{"compound": "gaseous LaCl3", "method": "PBE0-D3(BJ)", "La-Cl bond distance, center to ligand [Å]": 2.573, "IAO charge on the central La [e]": 1.20, "net Bader charge on the La center [e]": 2.11}
{"compound": "gaseous LaCl2", "method": "PBE0-D3(BJ)", "La-Cl bond distance, center to ligand [Å]": 2.543, "IAO charge on the central La [e]": 0.72, "net Bader charge on the La center [e]": 1.41}
{"compound": "gaseous LaCl3(C2H4)", "system": "name: trichloro(ethylene)lanthanum", "method": "ωB97X-D3(BJ)", "central atom–ligand distance d(La–Cl) [Å]": 2.610, "central atom–ligand distance d(La–C) [Å]": 3.000, "smallest C2H4-La-Cl angle [degrees]": 90, "largest C2H4-La-Cl angle [degrees]": 95, "min ∠Cl-La-Cl [deg]": 119, "maximum Cl-La-Cl angle [deg]": 120}
{"compound": "gaseous LaCl3(PH3)⁺", "system": "doublet, cation of: trichloro(phosphine)lanthanum", "method": "ωB97X-D3(BJ)", "central atom–ligand distance d(La–Cl) [Å]": 2.589, "La–P interatomic distance [Å]": 3.161, "min ∠Cl-La-Cl [deg]": 96, "maximum Cl-La-Cl angle [deg]": 97, "narrowest Cl–La–P angle [deg]": 59, "max. bond angle Cl-La-P [deg]": 60}
{"compound": "gaseous LaCl3(NCMe)", "system": "NCMe: acetonitrile", "method": "PBE0-D3(BJ)", "La-Cl bond distance, center to ligand [Å]": 2.598, "La-N bond distance, center to ligand [Å]": 2.624, "IAO charge on the central La [e]": 1.12, "net Bader charge on the La center [e]": 2.12}
{"compound": "gaseous LaCl3(NH3)", "system": "name: amminetrichlorolanthanum", "method": "ωB97X-D3(BJ)", "central atom–ligand distance d(La–Cl) [Å]": 2.622, "La–N interatomic distance [Å]": 2.606, "Cl-La-Cl bond angle [deg]": 120, "narrowest Cl–La–N angle [deg]": 89, "max. bond angle Cl-La-N [deg]": 90}
{"compound": "gaseous LaCl2(NiPr2)", "method": "PBE0-D3(BJ)", "La-Cl bond distance, center to ligand [Å]": 2.633, "La-N bond distance, center to ligand [Å]": 2.221, "IAO charge on the central La [e]": 1.15, "net Bader charge on the La center [e]": 2.07}
{"compound": "gaseous LaCl2(OiPr)⁻", "system": "doublet, anion of: dichloro(isopropoxo)lanthanum", "method": "ωB97X-D3(BJ)", "central atom–ligand distance d(La–Cl) [Å]": 2.690, "La–O interatomic distance [Å]": 2.183, "Cl-La-Cl bond angle [deg]": 114, "θ(Cl–La–O) [deg]": 110}
{"compound": "gaseous LaCl3(NMe3)", "method": "PBE0-D3(BJ)", "La-Cl bond distance, center to ligand [Å]": 2.616, "La-N bond distance, center to ligand [Å]": 2.572, "IAO charge on the central La [e]": 1.12, "net Bader charge on the La center [e]": 2.10}